## MnTcBr6 in Imm2, no. 44
r²SCAN+U+rVV10 results
largest local moment: 4.45 μB
μ_0M_s: 0.00 T
E(lowest non-FM order) − E(FM): -76 meV per magnetic atom